CoNiCu2 [P2/m], 1/1 superlattice / PBE / D_calc 8.880 g/cm3 / average nearest-neighbor distance ⟨dNN⟩ 2.463 Å / cell parameter a 4.391 Å / unit cell dimension b 2.502 Å / lattice parameter c 8.333 Å / cell angle beta (conventional cell) 90.22 °
HfZrSn2O8 [P-1], 1/1 superlattice / r2SCAN / D_calc 7.076 g/cm3 / average nearest-neighbor distance ⟨dNN⟩ 2.067 Å / cell parameter a 4.803 Å / unit cell dimension b 5.779 Å / lattice parameter c 5.797 Å / mean separation ⟨d⟩ between hafnium and its 6 closest neighbors 2.082 Å
Ga3PAs2 [I-4m2] / PBE / D_calc 4.749 g/cm3 / average nearest-neighbor distance ⟨dNN⟩ 2.443 Å / cell parameter a 4.009 Å / lattice parameter c 16.97 Å / mean separation ⟨d⟩ between gallium and its 4 closest neighbors 2.453 Å
Li2BiSbS4 [P4/mmm], 1/1 superlattice / r2SCAN / D_calc 4.740 g/cm3 / average nearest-neighbor distance ⟨dNN⟩ 2.675 Å / cell parameter a 5.564 Å / lattice parameter c 5.351 Å / mean separation ⟨d⟩ between bismuth and its 6 closest neighbors 2.746 Å / mean separation ⟨d⟩ between antimony and its 6 closest neighbors 2.746 Å
CdHgZn2Te4 [P3m1], 2 + 2 superlattice / PBEsol / D_calc 6.359 g/cm3 / average nearest-neighbor distance ⟨dNN⟩ 2.683 Å / cell parameter a 4.431 Å / lattice parameter c 29.31 Å / mean separation ⟨d⟩ between cadmium and its 4 closest neighbors 2.784 Å / mean separation ⟨d⟩ between mercury and its 4 closest neighbors 2.790 Å
LaYSc2O6 [P-6m2], 2/2 superlattice / PBE / D_calc 4.738 g/cm3 / average nearest-neighbor distance ⟨dNN⟩ 2.127 Å / cell parameter a 3.676 Å / lattice parameter c 24.78 Å / mean separation ⟨d⟩ between yttrium and its 6 closest neighbors 2.331 Å / mean separation ⟨d⟩ between lanthanum and its 6 closest neighbors 2.403 Å
tantalum diphosphide [I4/mmm] / PBE / D_calc 9.332 g/cm3 / average nearest-neighbor distance ⟨dNN⟩ 2.676 Å / cell parameter a 3.275 Å / lattice parameter c 8.061 Å / mean separation ⟨d⟩ between phosphorus and its 10 closest neighbors 2.679 Å; vs experiment: TaP2 (NbAs2 type, C2/m): density = 8.41 g/cm³
SiGe [Pmma], 4/4 superlattice / PBE / D_calc 3.806 g/cm3 / average nearest-neighbor distance ⟨dNN⟩ 2.416 Å / cell parameter a 3.963 Å / unit cell dimension b 3.960 Å / lattice parameter c 11.20 Å / mean separation ⟨d⟩ between silicon and its 4 closest neighbors 2.399 Å
Al2SbAs [P-4m2], 4/4 superlattice / PBE / D_calc 3.890 g/cm3 / average nearest-neighbor distance ⟨dNN⟩ 2.583 Å / cell parameter a 4.237 Å / lattice parameter c 23.84 Å / mean separation ⟨d⟩ between arsenic and its 4 closest neighbors 2.523 Å / mean separation ⟨d⟩ between antimony and its 4 closest neighbors 2.661 Å
HgZnS2 [P3m1] / PBEsol / D_calc 6.165 g/cm3 / average nearest-neighbor distance ⟨dNN⟩ 2.378 Å / cell parameter a 3.948 Å / lattice parameter c 6.587 Å / mean separation ⟨d⟩ between mercury and its 4 closest neighbors 2.518 Å
ZrTiGe2 [Pmn21] / PBE / D_calc 6.691 g/cm3 / average nearest-neighbor distance ⟨dNN⟩ 2.656 Å / cell parameter a 3.860 Å / unit cell dimension b 6.900 Å / lattice parameter c 5.299 Å / mean separation ⟨d⟩ between germanium and its 9 closest neighbors 2.745 Å
Ge2SSe [Pmc21] / rVV10 / D_calc 4.489 g/cm3 / average nearest-neighbor distance ⟨dNN⟩ 2.513 Å / cell parameter a 3.832 Å / unit cell dimension b 4.485 Å / lattice parameter c 11.03 Å / mean separation ⟨d⟩ between selenium and its 3 closest neighbors 2.619 Å
ZrWSn2Se4S4 [P2], 2/2 superlattice / r2SCAN / D_calc 5.245 g/cm3 / average nearest-neighbor distance ⟨dNN⟩ 2.526 Å / cell parameter a 7.322 Å / unit cell dimension b 7.626 Å / lattice parameter c 10.85 Å / cell angle beta (conventional cell) 91.13 °
Hf3Zr3C2N2 [R3], 1 + 1 superlattice / PBEsol / D_calc 10.02 g/cm3 / average nearest-neighbor distance ⟨dNN⟩ 2.252 Å / cell parameter a 5.611 Å / mean separation ⟨d⟩ between zirconium and its 4 closest neighbors 2.290 Å / mean separation ⟨d⟩ between hafnium and its 4 closest neighbors 2.259 Å
wurtzite indium(III) antimonide [P63mc] / PBEsol (remark: doubtful) / D_calc 5.735 g/cm3; vs experiment: InSb (zincblende, F-43m): density = 5780 kg/m³ (298 K)
Y6AlGaC2 [R-3m], 2/2 superlattice / r2SCAN / D_calc 4.699 g/cm3 / average nearest-neighbor distance ⟨dNN⟩ 2.635 Å / cell parameter a 6.888 Å / lattice parameter c 33.75 Å / mean separation ⟨d⟩ between gallium and its 12 closest neighbors 3.440 Å / mean separation ⟨d⟩ between aluminum and its 12 closest neighbors 3.449 Å
YGe2 [P6/mmm] / r2SCAN / D_calc 6.032 g/cm3 / average nearest-neighbor distance ⟨dNN⟩ 2.742 Å / cell parameter a 4.362 Å / lattice parameter c 3.912 Å / mean separation ⟨d⟩ between yttrium and its 12 closest neighbors 3.189 Å; vs experiment: a = 3.935, c = 4.139 Å (AlB2 type)
L10 CuNi [P4/mmm], 1/1 superlattice / PBE / D_calc 8.938 g/cm3 / average nearest-neighbor distance ⟨dNN⟩ 2.510 Å / cell parameter a 2.510 Å / lattice parameter c 3.606 Å / mean separation ⟨d⟩ between nickel and its 12 closest neighbors 2.523 Å / mean separation ⟨d⟩ between copper and its 12 closest neighbors 2.523 Å
VGeO4 [Cmmm], 1/1 superlattice / PBEsol / D_calc 5.405 g/cm3 / average nearest-neighbor distance ⟨dNN⟩ 1.898 Å / cell parameter a 6.334 Å / unit cell dimension b 6.374 Å / lattice parameter c 2.855 Å / mean separation ⟨d⟩ between vanadium and its 6 closest neighbors 1.918 Å
TiZrN2 [P-6m2] / PBE / D_calc 6.379 g/cm3 / average nearest-neighbor distance ⟨dNN⟩ 2.198 Å / cell parameter a 3.076 Å / lattice parameter c 5.307 Å / mean separation ⟨d⟩ between titanium and its 6 closest neighbors 2.178 Å
HfTiCN [Pm], 2/2 superlattice / PBE / D_calc 9.426 g/cm3 / average nearest-neighbor distance ⟨dNN⟩ 2.171 Å / cell parameter a 5.465 Å / unit cell dimension b 3.159 Å / lattice parameter c 10.46 Å / cell angle beta (conventional cell) 99.95 °
Fe2CuPtNi4 [P2/m], 1 + 1 superlattice / PBE / D_calc 10.44 g/cm3 / average nearest-neighbor distance ⟨dNN⟩ 2.514 Å / cell parameter a 4.416 Å / unit cell dimension b 2.603 Å / lattice parameter c 8.488 Å / cell angle beta (conventional cell) 99.31 °
InGaPAs [Pm], 2/2 superlattice / PBE / D_calc 4.822 g/cm3 / average nearest-neighbor distance ⟨dNN⟩ 2.492 Å / cell parameter a 8.260 Å / unit cell dimension b 4.125 Å / lattice parameter c 11.74 Å / cell angle beta (conventional cell) 90.00 °
MgZnSe2 [Pca21], 2 + 2 superlattice / PBEsol / D_calc 4.242 g/cm3 / average nearest-neighbor distance ⟨dNN⟩ 2.474 Å / cell parameter a 7.081 Å / unit cell dimension b 8.238 Å / lattice parameter c 6.647 Å / mean separation ⟨d⟩ between zinc and its 4 closest neighbors 2.449 Å